Task: estimate the HISS result for Ac2O3 (P-3m1).
Answer: computed largest gap near EF 5.717 eV and computed highest occupied to lowest unoccupied eigenvalue gap 5.717 eV

Task: estimate the PBEsol result for a (010) slab of orthorhombic Au3 Sb2 (Ibam, no. 72) (film 11.3 angstroms in thickness).
Answer: surface formation energy 0.48 J/m2

Task: estimate the PBEsol result for La3P2S (P-3m1).
Answer: c33 118.8 GPa, c44 65.61 GPa, ν_VRH 0.260, longitudinal sound velocity vl (polycrystalline) 5.143 km/s, shear sound speed (polycrystalline) 2.930 km/s and Debye temperature from elastic constants 327.2 K

Task: estimate the r²SCAN result for tetragonal Cr8 Ru1 (I4/mmm, no. 139).
Answer: DOS within ~0.2 eV of EF 0.872 states/eV per atom, Hill shear modulus 134.8 GPa, E_Hill 349.1 GPa, c11 506.8 GPa, c12 177.9 GPa and c13 164.5 GPa

Task: estimate the HSE06 result for a (010) slab of orthorhombic La3 Ni1 Pt2 Sn2 Zn1 (Amm2, no. 38) (film 12.9 angstroms in thickness).
Answer: work function Φ 2.56 eV

Q: What does r²SCAN give for oxygen replacing carbon in hexagonal C1 N2 Zr3 (P-6m2, no. 187) (1 out of 6)?
A: The a-axis length is 3.213 Å, the lattice constant c is 16.56 Å, the mean distance between the dopant and its 6 nearest neighbours is 2.341 Å and the relative variation of the volume per atom is -0.577 %.

Task: estimate the PBEsol result for tetragonal Bi1 Fe1 O4 (I4_1md, no. 109) (remark: without LO-TO splitting).
Answer: ω_max(Γ) 608 cm^-1

Q: What does LDA give for monoclinic Co1 Ge2 Zr2 (C2/m, no. 12)?
A: The DOS within ~0.4 eV of EF is 0.699 states/eV per atom.